When a 5-layer stack of MoS2 in AbA BcB AbA BcB CbC stacking (sites lettered from the bottom, anions in capitals) is calculated with HSE06 on r²SCAN+rVV10 geometries (remark: not checked against measurements), the E_CBM(K) − E_vac (top side) is -4.270 eV, the layer 1 contribution to the CBM (layers counted from the bottom) is 0.00 %, the layer 2 contribution to the CBM (layers counted from the bottom) is 0.00 %, the layer 3 contribution to the CBM (layers counted from the bottom) is 100 %, the layer 4 contribution to the CBM (layers counted from the bottom) is 0.00 % and the layer 5 contribution to the CBM (layers counted from the bottom) is 0.00 %.

When a 5-layer stack of WSe2 in AbA CaC AbA BaB AcA stacking (sites lettered from the bottom, anions in capitals) is calculated with rev-vdW-DF2 with spin-orbit coupling (remark: not checked against measurements), the E_CBM(0.56 Γ→K) − E_vac (top side) is -4.178 eV, the layer 1 contribution to the CBM (layers counted from the bottom) is 16 %, the layer 2 contribution to the CBM (layers counted from the bottom) is 45 %, the layer 3 contribution to the CBM (layers counted from the bottom) is 31 %, the layer 4 contribution to the CBM (layers counted from the bottom) is 8 % and the layer 5 contribution to the CBM (layers counted from the bottom) is 1 %.

We ran r²SCAN+rVV10 on a 5-layer stack of BN in Ab Bc Ab Ba Ab stacking (sites lettered from the bottom, anions in capitals) (remark: not checked against measurements) and found that its conduction band edge at M with respect to the vacuum level above the slab is -1.203 eV, its layer 1 contribution to the CBM (layers counted from the bottom) is 3 %, its layer 2 contribution to the CBM (layers counted from the bottom) is 27 %, its layer 3 contribution to the CBM (layers counted from the bottom) is 34 %, its layer 4 contribution to the CBM (layers counted from the bottom) is 29 % and its layer 5 contribution to the CBM (layers counted from the bottom) is 8 %.

When a 5-layer stack of WS2 in AbA BcB CaC AbA CaC stacking (sites lettered from the bottom, anions in capitals) is calculated with HSE06 on r²SCAN+rVV10 geometries (remark: not checked against measurements), the E_CBM(K) − E_vac (top side) is -3.899 eV, the layer 1 contribution to the CBM (layers counted from the bottom) is 100 %, the layer 2 contribution to the CBM (layers counted from the bottom) is 0.00 %, the layer 3 contribution to the CBM (layers counted from the bottom) is 0.00 %, the layer 4 contribution to the CBM (layers counted from the bottom) is 0.00 % and the layer 5 contribution to the CBM (layers counted from the bottom) is 0.00 %.